First-principles data

We ran harmonic transition-state theory on optB88-vdW//rev-vdW-DF2 on the decomposition of surface-bound Rh(CH2CHCH2)3 to surface-bound Rh(CH2CHCH2)2(CH2CHCH) and H on Rh(111) with 7.6 coadsorbed CO per nm² (cell cross-section 1.57 nm^2) (remark: the same calculation in rev-vdW-DF2 missed its lab check on clean surfaces' barriers; an adsorbed state may be short-lived; may be too fast, as any rise to the separated fragments isn't counted) and found that its log10 of the forward rate constant in s⁻¹ (200 °C) is 7.8, its log10 of the forward rate constant in s⁻¹ (300 °C) is 8.8 and its log10 of the forward rate constant in s⁻¹ (400 °C) is 9.5.
We ran harmonic transition-state theory on r2SCAN+rVV10//rev-vdW-DF2 on decomposition of Zr(CH3O)(CH3)* to Zr(CH3)* + CH3O* on D0₂₃-structured (I4/mmm) ZrAl3(110) with Al termination (remark: the same calculation in rev-vdW-DF2 missed its lab check on barriers) and found that its log10 of the forward rate constant in s⁻¹ (200 °C) is -1.1, its log10 of the forward rate constant in s⁻¹ (300 °C) is 1.1, its log10 of the forward rate constant in s⁻¹ (400 °C) is 2.7 and its log10 of the backward rate constant in s⁻¹ (300 °C, per site at unit coverages) is 3.3.
We ran harmonic transition-state theory on rev-vdW-DF2 on the reaction Ni(CH2CHCH2)(Cp)* → Ni(CH2CHCH)(Cp)* + H* on Ni-terminated δ-Ni2Si(100) (axes b < a < c) precovered with 5.7 CH3 per nm² (cell cross-section 1.05 nm^2) (remark: this method missed its lab check on clean surfaces' barriers; the layer rearranges into a higher form than its reference, and a lower one may exist; may be too fast, as any rise to the separated fragments isn't counted) and found that its log10 of the forward rate constant in s⁻¹ (200 °C) is 3.0, its log10 of the forward rate constant in s⁻¹ (300 °C) is 4.6, its log10 of the forward rate constant in s⁻¹ (400 °C) is 5.7 and its log10 of the reaction probability per collision from the gas (300 °C, if the layer doesn't block it) is -7.7.
We ran harmonic transition-state theory on r2SCAN+rVV10//rev-vdW-DF2 on the reaction Ru(chd)(CO)3* + O* → Ru(CO)3* + cyclo[CH(O)CH2CH2CHCHCH]* on Ru(10-11) (chd: 1,3-cyclohexadiene) (remark: the same calculation in rev-vdW-DF2 missed its lab check on barriers; only an estimate, as no saddle converged) and found that its log10 of the forward rate constant in s⁻¹ (200 °C, per site at unit coverages) is -11.7, its log10 of the forward rate constant in s⁻¹ (300 °C, per site at unit coverages) is -7.3 and its log10 of the forward rate constant in s⁻¹ (400 °C, per site at unit coverages) is -4.3.
We ran harmonic transition-state theory on RPBE//rev-vdW-DF2 on the reaction Mo(HBr)(NH)Br3* → Mo(NH)Br3* + HBr* on Mo/N-terminated β-Mo2N(001) and found that its log10 of the forward rate constant in s⁻¹ (200 °C) is 3.1, its log10 of the forward rate constant in s⁻¹ (300 °C) is 4.9 and its log10 of the forward rate constant in s⁻¹ (400 °C) is 6.2.
When the decomposition of adsorbed Ir(acac)3 to adsorbed Ir(acac)2 and adsorbed acetylacetonate on the iridium (111) surface precovered with 11.2 aluminum atoms per square nanometer (1.61 nm² cell, acac: acetylacetonate) is calculated with harmonic transition-state theory on optB88-vdW//rev-vdW-DF2 (remark: the same calculation in rev-vdW-DF2 missed its lab check on clean surfaces' barriers; the surface itself rearranges; the layer rearranges into a higher form than its reference, and a lower one may exist; the search may have missed a lower arrangement of the layer; DFT didn't follow the whole path; may be too fast, as any rise to the separated fragments isn't counted), the log10 of the forward rate constant in s⁻¹ (200 °C) is 9.1, the log10 of the forward rate constant in s⁻¹ (300 °C) is 9.8, the log10 of the forward rate constant in s⁻¹ (400 °C) is 10.4 and the log10 of the reaction probability per collision from the gas (300 °C) is 0.0.
We ran harmonic transition-state theory on optB88-vdW//rev-vdW-DF2 on the reaction Co(CO)3(NO)* → Co(CO)2(NO)* + CO* on Al/Co-terminated CoAl(110) precovered with 4.4 CH3 per nm² (0.91 nm² cell) (remark: the same calculation in rev-vdW-DF2 missed its lab check on clean surfaces' barriers; the layer rearranges into a higher form than its reference, and a lower one may exist; the saddle has no imaginary mode on a rigid slab; may be too fast, as any rise to the separated fragments isn't counted; further bonds break past the saddle) and found that its log10 of the forward rate constant in s⁻¹ (200 °C) is 12.4, its log10 of the forward rate constant in s⁻¹ (300 °C) is 12.4 and its log10 of the forward rate constant in s⁻¹ (400 °C) is 12.5.
We ran harmonic transition-state theory on r2SCAN+rVV10//rev-vdW-DF2 on ligand loss from adsorbed Al(N(CH3)2) yielding one Al adatom and adsorbed N(CH3)2 on Al-terminated NiAl(100) (remark: the same calculation in rev-vdW-DF2 missed its lab check on barriers) and found that its log10 of the forward rate constant in s⁻¹ (200 °C) is 3.7, its log10 of the forward rate constant in s⁻¹ (300 °C) is 5.5, its log10 of the forward rate constant in s⁻¹ (400 °C) is 6.7 and its log10 of the backward rate constant in s⁻¹ (300 °C, per site at unit coverages) is 1.4.
When the dissociation of adsorbed SiI3OH into adsorbed SiI3 and OH on Si-terminated hexagonal MoSi2(10-11) is calculated with harmonic transition-state theory on rev-vdW-DF2 (remark: this method missed its lab check on barriers; the surface itself rearranges), the log10 of the forward rate constant in s⁻¹ (200 °C) is 3.9, the log10 of the forward rate constant in s⁻¹ (300 °C) is 5.3, the log10 of the forward rate constant in s⁻¹ (400 °C) is 6.3 and the log10 of the reaction probability per collision from the gas (300 °C) is -6.1.
When the decomposition of surface-bound HCOOH to surface-bound COOH and H on Mo(110) with 7.1 coadsorbed CO per nm² (cell cross-section 1.12 nm^2) is calculated with harmonic transition-state theory on rev-vdW-DF2 (remark: this method missed its lab check on clean surfaces' barriers; the barrier may be too high, as the path starts above the reactants' lowest state), the log10 of the forward rate constant in s⁻¹ (200 °C) is 9.6, the log10 of the forward rate constant in s⁻¹ (300 °C) is 10.3, the log10 of the forward rate constant in s⁻¹ (400 °C) is 10.7 and the log10 of the backward rate constant in s⁻¹ (300 °C, per site at unit coverages) is 5.4.
We ran harmonic transition-state theory on optB88-vdW//rev-vdW-DF2 on the reaction SiI2CH3* → SiICH3* + I* on Si-terminated Mo5Si3(110) (remark: the same calculation in rev-vdW-DF2 missed its lab check on barriers) and found that its log10 of the forward rate constant in s⁻¹ (200 °C) is 10.7, its log10 of the forward rate constant in s⁻¹ (300 °C) is 11.0, its log10 of the forward rate constant in s⁻¹ (400 °C) is 11.2 and its log10 of the backward rate constant in s⁻¹ (300 °C, per site at unit coverages) is 0.7.
When the reaction Al(CH3CH(CH2)CH3)I* → AlI* + CH3CH(CH2)CH3* on Al/Cu-terminated η2-CuAl(001) (axes b < c < a) is calculated with harmonic transition-state theory on RPBE//rev-vdW-DF2, the log10 of the forward rate constant in s⁻¹ (200 °C) is 4.9, the log10 of the forward rate constant in s⁻¹ (300 °C) is 6.2, the log10 of the forward rate constant in s⁻¹ (400 °C) is 7.1 and the log10 of the backward rate constant in s⁻¹ (300 °C, per site at unit coverages) is 6.0.
We ran harmonic transition-state theory on optB88-vdW//rev-vdW-DF2 on the reaction Hf(HCl)(NH2)Cp2Cl* → Hf(NH2)Cp2Cl* + HCl* on Hf/N-terminated HfN(100) (remark: the same calculation in rev-vdW-DF2 missed its lab check on barriers; an adsorbate's ring lies on the surface, and has nearly left its metal; only an estimate, as no saddle converged; a reactant or product has no intact minimum; further bonds break past the saddle) and found that its log10 of the forward rate constant in s⁻¹ (200 °C) is 11.7, its log10 of the forward rate constant in s⁻¹ (300 °C) is 11.7 and its log10 of the forward rate constant in s⁻¹ (400 °C) is 11.8.
When the surface dissociation step RuF5* + * → RuF4* + F* on Al/Ru-terminated RuAl(110) is calculated with harmonic transition-state theory on r2SCAN+rVV10//rev-vdW-DF2 (remark: the same calculation in rev-vdW-DF2 missed its lab check on barriers; the energy of spin polarization is rev-vdW-DF2's; it probably has a faster way to split; the slab's lower magnetic state isn't used; further bonds break past the saddle), the log10 of the forward rate constant in s⁻¹ (200 °C) is 12.2, the log10 of the forward rate constant in s⁻¹ (300 °C) is 12.4, the log10 of the forward rate constant in s⁻¹ (400 °C) is 12.6, the log10 of the backward rate constant in s⁻¹ (300 °C, per site at unit coverages) is 4.0 and the log10 of the reaction probability per collision from the gas (300 °C) is 0.0.
We ran harmonic transition-state theory on optB88-vdW//rev-vdW-DF2 on the reaction C6H6* → cyclo[CCHCHCHCHCH]* + H* on Si/Ti-terminated Ti5Si3(0001) (remark: the same calculation in rev-vdW-DF2 missed its lab check on barriers; the program warned about an electronic state) and found that its log10 of the forward rate constant in s⁻¹ (200 °C) is 3.0, its log10 of the forward rate constant in s⁻¹ (300 °C) is 4.7, its log10 of the forward rate constant in s⁻¹ (400 °C) is 6.0, its log10 of the backward rate constant in s⁻¹ (300 °C, per site at unit coverages) is -2.3 and its log10 of the reaction probability per collision from the gas (300 °C) is 0.0.